formula & symmetry & system & functional & result & experiment \\
\hline
VWIr$_{6}$ & P4/mmm & 193Ir nuclear gamma resonance (NGR) spectrum & r2SCAN meta-GGA & mean isomer shift δ with respect to metallic iridium 0.52 mm/s & - \\
Au$_{5}$SnSi & P4/mmm & - & r2SCAN meta-GGA & width of the hyperbolic frequency range 0.00 eV; interband ε$_{2}$ averaged over 800–2500 nm 38 & - \\
nabimusaite (KCa$_{12}$Si$_{4}$O$_{18}$(SO$_{4}$)$_{2}$F) & - & - & r2SCAN meta-GGA & G-modulus 49.3 GPa; E-modulus 126 GPa; Poisson ratio 0.27; mass density 3.08 g/cm³; bulk modulus 91.0 GPa; elastic anisotropy (universal index) 0.15 & density 2.92 g/cm³ (nabimusaite, trigonal, directly measured) \\
MgGaAlTe$_{3}$Se & P1 & - & r2SCAN+rVV10 & electron effective mass m* 0.41 mₑ & - \\
C$_{8}$H$_{20}$I$_{4}$N$_{2}$O$_{2}$Pb & C2/c & - & r2SCAN shifted to the HSE06 gap + spin-orbit coupling & computed energy difference ΔE (absorption onset minus band gap) 0.01 eV; photon energy hν at the 10 per micron onset of direct absorption 2.59 eV; direct absorption coefficient at 589 nm 0.90 per μm; η$_{max}$ of an ideal 0.5 μm thick solar cell (direct transitions only) 28.7 % & - \\
HoCu₄Ag & F4̄3m & - & r2SCAN meta-GGA & 5d orbital population per Ho atom (occupied states) 2.6; mean energy of the filled holmium 5d states measured from the Fermi level -2.73 eV; 3d orbital population per Cu atom (occupied states) 9.7; mean energy of the filled copper 3d states measured from the Fermi level -3.13 eV; 4d orbital population per Ag atom (occupied states) 9.8; mean energy of the filled silver 4d states measured from the Fermi level -5.14 eV & - \\
Ca$_{3}$Pd$_{5}$Ga$_{2}$ & P4/mbm & - & r2SCAN meta-GGA & Pd–Ga nearest-neighbor distance 2.53 Å; Ca–Ga nearest-neighbor distance 2.90 Å; Ca–Pd nearest-neighbor distance 3.01 Å & - \\
C4H9Br3FMnN & P21 & - & r2SCAN+rVV10 & principal component of the electric field gradient at the nitrogen site 1.59 ×10²¹ V/m²; electric field gradient asymmetry η at the nitrogen nucleus 0.74; N quadrupolar coupling magnitude 0.788 MHz; highest N NQR frequency 0.737 MHz; principal component of the electric field gradient at the manganese site 0.87 ×10²¹ V/m²; electric field gradient asymmetry η at the manganese nucleus 0.70 & - \\
orthorhombic Ag$_{8}$SiS$_{6}$ & - & - & r2SCAN meta-GGA & G-modulus 12.3 GPa; E-modulus 34.2 GPa; Poisson ratio 0.39; mass density 6.05 g/cm³; bulk modulus 49.9 GPa; elastic anisotropy (universal index) 0.39 & density 5.99 g/cm³ (298 K, directly measured, below X-ray density) \\
ZrNb$_{2}$Mn$_{3}$ & P4/mmm & - & r2SCAN meta-GGA & net spin moment 0.8 μB/atom & - \\
CsLiThO3 & Cmcm & - & r2SCAN + spin-orbit coupling & spin splitting of the valence band 0.00 meV; spin-splitting parameter α of the valence band 0.00 eV Å; energy separation of the spin-split conduction bands 0.00 meV; linear spin-splitting coefficient of the conduction band 0.00 eV Å & - \\
Ta$_{4}$C$_{2}$AsP & P$\bar{6}$m2 & - & r2SCAN meta-GGA & C$_{11}$ 387 GPa; C$_{12}$ 129 GPa; C$_{13}$ 183 GPa; C$_{33}$ 426 GPa; C$_{44}$ 193 GPa & - \\